Simulation summary

RPBE+D3 run on ordered Sn₀.₅Si₀.₅O₂ (P2₁/c), (010) surface, film 9.1 angstroms in thickness (remark: doubtful: it includes the strain energy of another functional's geometry) finished: surface energy = 1.16 J/m²
GGA-PBE run on MgTiCu2 (P4/mmm) finished: formation energy = -0.09 eV per atom
GGA-PBE run on NaZnSb (sodium zinc antimonide) (P4/nmm), (100) surface, film 6.7 angstroms in thickness finished: surface energy = 0.37 J/m²
WC run on ReMoS₂Se₂ (C2/m), sheet, 1L (remark: doubtful) finished: work function = 4.08 eV
revPBE run on NbC (niobium carbide) (F-43m), (110) surface, film 3.4 angstroms in thickness finished: work function = 4.09 eV; vs experiment: NbC (Fm-3m): work function = 3.8 eV
r2SCAN+D3(BJ) run on BiSb₃S₆ (Cm) finished: mean distance from Sb to its 3 nearest neighbours = 2.562 Å, mean distance from Bi to its 3 nearest neighbours = 2.599 Å
r2SCANh run on HfSi₄C₅ (I-4), (100) surface, film 3.5 angstroms in thickness (remark: doubtful: the step to a band edge, which was taken from another method's bands, may not hold here) finished: ionization energy = 4.38 eV
GGA-PBE run on ordered Si₁.₅Ge₀.₅C (P2₁), N dopant on a C site (N_{C}) (site 1 of 2), sublattice concentration 1/8 (remark: doubtful: it includes the strain energy of another functional's geometry) finished: substitution energy = -0.28 eV